A random distribution of silicon vacancies in orthorhombic TiSi2 (Cmcm, no. 63) (Si-site fraction 9%, overall site fraction 6.1/100) was studied in PBEsol, where its shortest Ti–Ti distance equals 3.10 Å, its smallest separation between any titanium atom and its nearest silicon neighbour equals 2.48 Å and its shortest Si–Si distance equals 2.33 Å.